Ta in place of one Si atom 1.9 Å below the Co/Si-terminated CoSi2(110) surface
functional: rev-vdW-DF2
height h of Ta above the top atoms of the bare surface: -1.79 Å
off-centre displacement of the tantalum atom: 0.08 Å
Ta–Co NN distance: 2.34 Å
Ta–Si NN distance: 2.70 Å
atoms-in-molecules (AIM) charge of tantalum: 1.19 e
largest atomic displacement in the host lattice: 0.18 Å

Ta in place of one Ni atom in the top plane of the ferromagnetic Ni(111) surface
functional: rev-vdW-DF2
height h of Ta above the top atoms of the bare surface: 0.11 Å
off-centre displacement of the tantalum atom: 0.11 Å
Ta–Ni NN distance: 2.49 Å
atoms-in-molecules (AIM) charge of tantalum: 1.10 e
change in the total magnetic moment of the slab: -4.4 μB
largest atomic displacement in the host lattice: 0.05 Å